DFT results

Compound  Case  Method  Remark  Result
an isolated pair of neutral Ag and Bi atoms  lowest electronic state found, head-on collision, by centre-of-mass energy  scalar-relativistic Hartree-Fock  not checked against measurements; lacks spin-orbit coupling, which matters here  turning-point distance for a collision energy of 1 eV 2.290 Å; turning-point distance for a collision energy of 3 eV 2.104 Å; turning-point distance for a collision energy of 10 eV 1.838 Å; turning-point distance for a collision energy of 30 eV 1.577 Å; turning-point distance for a collision energy of 100 eV 1.291 Å
isolated O⁰–Ni⁰ atom pair  lowest electronic state found, head-on collision, vs. center-of-mass energy  scalar-relativistic r²SCAN  not checked against measurements  turning-point distance for a collision energy of 1 eV 1.236 Å; turning-point distance for a collision energy of 3 eV 1.194 Å; turning-point distance for a collision energy of 10 eV 1.095 Å; turning-point distance for a collision energy of 30 eV 0.945 Å; turning-point distance for a collision energy of 100 eV 0.734 Å; turning-point distance for a collision energy of 300 eV 0.552 Å
an isolated pair of neutral Se and Tl atoms  lowest electronic state found, head-on collision, by centre-of-mass energy  scalar-relativistic CCSD(T)  not checked against measurements; lacks spin-orbit coupling, which matters here  turning-point distance for a collision energy of 1 eV 1.936 Å; turning-point distance for a collision energy of 3 eV 1.850 Å; turning-point distance for a collision energy of 10 eV 1.677 Å; turning-point distance for a collision energy of 30 eV 1.457 Å; turning-point distance for a collision energy of 100 eV 1.186 Å
an isolated pair of neutral Al and V atoms  lowest electronic state found, head-on collision, by centre-of-mass energy  scalar-relativistic LDA  not checked against measurements  turning-point distance for a collision energy of 1 eV 1.765 Å; turning-point distance for a collision energy of 3 eV 1.638 Å; turning-point distance for a collision energy of 10 eV 1.402 Å; turning-point distance for a collision energy of 30 eV 1.161 Å; turning-point distance for a collision energy of 100 eV 0.907 Å; turning-point distance for a collision energy of 300 eV 0.649 Å
isolated V⁰–As⁰ atom pair  lowest electronic state found, head-on collision, vs. center-of-mass energy  scalar-relativistic PBE0  not checked against measurements  turning-point distance for a collision energy of 1000 eV 0.537 Å; turning-point distance for a collision energy of 3000 eV 0.3775 Å
isolated He⁰–Ti⁰ atom pair  lowest electronic state found, head-on collision, vs. center-of-mass energy  scalar-relativistic CCSD(T)  not checked against measurements  turning-point distance for a collision energy of 1 eV 1.747 Å; turning-point distance for a collision energy of 3 eV 1.369 Å; turning-point distance for a collision energy of 10 eV 1.081 Å; turning-point distance for a collision energy of 30 eV 0.817 Å; turning-point distance for a collision energy of 100 eV 0.548 Å; turning-point distance for a collision energy of 300 eV 0.3669 Å
isolated In⁰–Au⁰ atom pair  lowest electronic state found, head-on collision, vs. center-of-mass energy  scalar-relativistic LDA  not checked against measurements  turning-point distance for a collision energy of 1 eV 1.929 Å; turning-point distance for a collision energy of 3 eV 1.864 Å; turning-point distance for a collision energy of 10 eV 1.720 Å; turning-point distance for a collision energy of 30 eV 1.524 Å; turning-point distance for a collision energy of 100 eV 1.262 Å; turning-point distance for a collision energy of 300 eV 1.009 Å
isolated C⁰–Fe⁰ atom pair  lowest electronic state found, head-on collision, vs. center-of-mass energy  scalar-relativistic Hartree-Fock  not checked against measurements  turning-point distance for a collision energy of 3 eV 1.390 Å; turning-point distance for a collision energy of 10 eV 1.130 Å; turning-point distance for a collision energy of 30 eV 0.907 Å; turning-point distance for a collision energy of 100 eV 0.701 Å; turning-point distance for a collision energy of 300 eV 0.522 Å; turning-point distance for a collision energy of 1000 eV 0.3354 Å
an isolated pair of neutral S and Ru atoms  lowest electronic state found, head-on collision, by centre-of-mass energy  scalar-relativistic LDA  not checked against measurements  turning-point distance for a collision energy of 1 eV 1.536 Å; turning-point distance for a collision energy of 3 eV 1.491 Å; turning-point distance for a collision energy of 10 eV 1.382 Å; turning-point distance for a collision energy of 30 eV 1.220 Å; turning-point distance for a collision energy of 100 eV 0.995 Å; turning-point distance for a collision energy of 300 eV 0.781 Å
an isolated pair of neutral B and La atoms  lowest electronic state found, head-on collision, by centre-of-mass energy  scalar-relativistic Hartree-Fock  not checked against measurements  turning-point distance for a collision energy of 1 eV 1.814 Å; turning-point distance for a collision energy of 3 eV 1.665 Å; turning-point distance for a collision energy of 10 eV 1.404 Å; turning-point distance for a collision energy of 30 eV 1.158 Å; turning-point distance for a collision energy of 100 eV 0.882 Å; turning-point distance for a collision energy of 300 eV 0.633 Å
isolated S⁰–Ag⁰ atom pair  lowest electronic state found, head-on collision, vs. center-of-mass energy  scalar-relativistic ωB97M-V  not checked against measurements  turning-point distance for a collision energy of 1000 eV 0.556 Å; turning-point distance for a collision energy of 3000 eV 0.3795 Å
isolated Xe⁰–Os⁰ atom pair  lowest electronic state found, head-on collision, vs. center-of-mass energy  scalar-relativistic ωB97M-V  not checked against measurements  turning-point distance for a collision energy of 300 eV 1.022 Å; turning-point distance for a collision energy of 1000 eV 0.764 Å; turning-point distance for a collision energy of 3000 eV 0.562 Å
an isolated pair of neutral C and Mn atoms  lowest electronic state found, head-on collision, by centre-of-mass energy  scalar-relativistic MP2  not checked against measurements  turning-point distance for a collision energy of 1 eV 1.218 Å; turning-point distance for a collision energy of 30 eV 0.885 Å; turning-point distance for a collision energy of 100 eV 0.697 Å; turning-point distance for a collision energy of 300 eV 0.520 Å; turning-point distance for a collision energy of 1000 eV 0.3325 Å; turning-point distance for a collision energy of 3000 eV 0.2054 Å
isolated Zn⁰–Sb⁰ atom pair  lowest electronic state found, head-on collision, vs. center-of-mass energy  scalar-relativistic Hartree-Fock  not checked against measurements  turning-point distance for a collision energy of 1000 eV 0.636 Å; turning-point distance for a collision energy of 3000 eV 0.4575 Å
isolated C⁰–Kr⁰ atom pair  lowest electronic state found, head-on collision, vs. center-of-mass energy  scalar-relativistic CCSD(T)  not checked against measurements  turning-point distance for a collision energy of 1000 eV 0.3863 Å; turning-point distance for a collision energy of 3000 eV 0.2378 Å
isolated Ni⁰–Zr⁰ atom pair  lowest electronic state found, head-on collision, vs. center-of-mass energy  scalar-relativistic ωB97M-V  not checked against measurements  turning-point distance for a collision energy of 1000 eV 0.599 Å; turning-point distance for a collision energy of 3000 eV 0.4185 Å